Simulation summary

[r2SCAN+SOC] Nb10Si6C (P-31m): DOS within ~0.4 eV of E_F = 0.447 states/eV per atom
[N12] hexagonal C1 N4 Ta5 (P-6m2), W replacing Ta (W_Ta) (site 3 of 3), 20% W-doped: DOS within ~0.4 eV of E_F = 0.234 states/eV per atom
[r2SCAN+SOC] orthorhombic In4 Ni1 Pd1 (Fmmm), Mg replacing In (Mg_In), 1/16 substitution: DOS within ~0.4 eV of E_F = 0.423 states/eV per atom
[LDA] rhombohedral Pt3 Sn1 Sr2 (R-3m): DOS within ~0.4 eV of E_F = 0.454 states/eV per atom
[rVV10] Fe2CoGe (F-43m): DOS within ~0.4 eV of E_F = 0.623 states/eV per atom, degree of spin polarisation around E_F = 1.14 %, highest spin moment of any atom = 2.593 Bohr magnetons
[HSE] tetragonal Co1 Sn2 (I4/mcm), Ta replacing Sn (Ta_Sn), 1/16 substitution: DOS within ~0.4 eV of E_F = 0.341 states/eV per atom
[r²SCAN] HfTiMoSi6 (P2), neutral Si-on-Ti antisite, 36-atom cell: DOS within ~0.4 eV of E_F = 0.298 states/eV per atom
[r²SCAN] monoclinic As3 Ir2 La2 P1 Ru2 (C2): DOS within ~0.4 eV of E_F = 0.483 states/eV per atom
[LDA] trigonal Ir1 Y1 Zn1 (P31m), neutral native Y interstitial (Y_i), 27-atom simulation cell (remark: doubtful: a label or description may not fit the structure that was computed): DOS within ~0.4 eV of E_F = 0.531 states/eV per atom
[GGA-PBEsol] tetragonal Se4 Ti5 (I4/m), Mg replacing Ti (Mg_Ti) (12-fold site), 1/15 substitution: DOS within ~0.4 eV of E_F = 0.718 states/eV per atom
[r2SCAN+D4+SOC] tetragonal Ag3 In1 La2 Zn4 (P-4m2), neutral Ag vacancy (V_Ag) (4-fold site), 30-atom simulation cell: DOS within ~0.4 eV of E_F = 0.655 states/eV per atom
[r²SCAN] trigonal Al6 Ir1 Si2 (P31m), Ru replacing Ir (Ru_Ir), 1/6 substitution (remark: doubtful): DOS within ~0.4 eV of E_F = 0.238 states/eV per atom
[LDA] rhombohedral C5 Hf2 Nb2 Ti1 (R3m): DOS within ~0.4 eV of E_F = 0.293 states/eV per atom
[rVV10] trigonal Mo2 S3 Te5 V2 (P3m1): DOS within ~0.4 eV of E_F = 0.367 states/eV per atom, degree of spin polarisation around E_F = -17.07 %, highest spin moment of any atom = 0.897 Bohr magnetons
[HSE12s] tetragonal Fe2 In1 Zr2 (P4/mbm), Na replacing Zr (Na_Zr), 1/12 substitution: DOS within ~0.4 eV of E_F = 0.438 states/eV per atom, degree of spin polarisation around E_F = 5.08 %, net magnetic moment of the simulation cell (spin only) = 32.05 Bohr magnetons, highest spin moment of any atom = 3.482 Bohr magnetons
[HSE] trigonal Al2 Ba1 Mg1 Zn2 (P-3m1), neutral Al vacancy (V_Al), 24-atom simulation cell: DOS within ~0.4 eV of E_F = 0.400 states/eV per atom